DFT results

## Ta3RhCo4Ir4 (P2/m)
PBEsol results
ΔE_f: -0.49 eV atom⁻¹

## KLi2AcBi2 (P-3m1)
PBEsol results
ΔE_f: -0.70 eV atom⁻¹

## WNb2Ge2Si4 (C2/m), +3% uniaxial strain along [001], other dimensions held
r2SCAN results
computed energy band gap: 0.00 eV

## Rb2MoOCl5 (I4mm), +1% biaxial strain in the (110) plane
LDA results
maximum local spin moment: 0.763 μB

## D0a Cu3Ti
PBEsol results
computed energy band gap: 0.00 eV

## GdCu2Ge2 (I4/mmm)
BEEF-vdW results
remark: doubtful: it includes the strain energy of another functional's geometry
ΔE_f: -0.45 eV atom⁻¹

## Al3B3Sb4As2 (P3m1), biaxially strained by -1.6% in the (0001) plane
r2SCAN results
volume: 21.3 A^3/atom

## Sr2Au10AlGa (P-4m2), ε_[001] = -2%, uniaxial
PBEsol results
remark: doubtful
strain energy: 3.942 meV/atom

## FePd2Ni (P2/m)
SevenNet-l3i5 (machine-learned potential) results
ΔE_f: 0.00 eV atom⁻¹

## ZnWO4 (zinc tungstate) (P2/c)
SCAN results
CBM effective mass: 1.37 m₀

## Cs3NbO4 (Imm2), +0.75% biaxial strain in the (001) plane
PBEsol results
volume: 25.8 A^3/atom

## Mn6FeGaO2 (Fm-3m)
r2SCAN results
elastic modulus C44: 67.40 GPa
maximum local spin moment: 3.567 μB
isotropic Poisson ratio (VRH): 0.189
speed of sound (longitudinal, polycrystalline): 4.857 km/s
polycrystalline transverse sound velocity: 3.007 km/s
Debye temperature derived from elastic moduli: 421.3 K

## CaAl2ZrO6 (R32)
r2SCAN+rVV10 results
ΔE_f: -3.42 eV atom⁻¹

## Ca2GeSe4 (Cmmm)
HLE17 results
reflectivity at 589 nm: 18.28 %
real refractive index (589 nm): 2.432
extinction coefficient at 589 nm: 0.354
real refractive index (193 nm): 1.793
extinction coefficient at 193 nm: 2.390

## MnPdP (Pmmn), moments aligned in the same direction
HSE06 results
net magnetic moment μ: 0.78 Bohr magnetons per atom

## C8H12O4 (P-1), 6 GPa
TASK results
CBM effective mass: 2.81 m₀

## CoPd4Zn (P4/mmm), at 6 GPa
PBEsol results
a-axis length: 2.728 Å
length of lattice vector c: 10.69 Å
calculated density: 11.48 g/cc
average nearest-neighbor distance: 2.564 Å
shortest Co–neighbor distance in the first coordination shell: 2.551 Å
maximum first-shell bond length around cobalt: 2.728 Å

## CoAg3C6N6 (P-31m)
RS-DDH results
computed minimum direct band gap: 5.920 eV

## MgZnSeTe (Pmm2)
PBEsol results
calculated density: 4.504 g/cc
average nearest-neighbor distance: 2.548 Å
a-axis length: 4.215 Å
b-axis length: 4.282 Å
length of lattice vector c: 6.051 Å
mean distance d_avg of the 4 nearest atoms from the Zn site: 2.557 Å

## Cr2Se2ClI (Pmm2), +3% biaxial strain in the (001) plane
HSE06 results
net magnetic moment μ: 1.00 Bohr magnetons per atom

## Sc5In4Sn (P4/mmm)
PET-OMAD-S (machine-learned potential) results
shear modulus (VRH average): 36.78 GPa
isotropic Young's modulus in the Voigt–Reuss–Hill (VRH) scheme: 93.78 GPa
elastic modulus C11: 107.4 GPa
elastic modulus C12: 39.40 GPa
elastic modulus C13: 56.94 GPa
elastic modulus C33: 105.7 GPa

## C16H24I4CuN2 (C2)
N12 results
computed energy band gap: 0.27 eV

## Ga2Al2NP3 (P3m1), ε_[0001] = -1.5%, uniaxial
B3PW91 results
computed energy band gap: 1.45 eV

## MgCd3Se4 (P21/m)
LDA results
computed energy band gap: 0.00 eV